First-principles data

[RPBE//rev-vdW-DF2] the reaction CCHCHC* → CCHCC* + H* on Rh(211): reaction barrier measured from the adsorbed reactant = 1.31 eV
[rev-vdW-DF2] reaction MoO(EtCp)* → Mo(EtCp)* + O* on Mo(110) (remark: this method missed its lab check): reaction barrier measured from the adsorbed reactant = 0.80 eV
[RPBE//rev-vdW-DF2] CH3I* → CH3* + I* on Co/Si-terminated CoSi(100): reaction barrier measured from the adsorbed reactant = 0.67 eV, transition-state energy relative to the gas-phase reactant = 0.30 eV
[optB88-vdW//rev-vdW-DF2] NH2* → NH* + H* on Ru(10-11) (remark: the same calculation in rev-vdW-DF2 missed its lab check): reaction barrier measured from the adsorbed reactant = 0.81 eV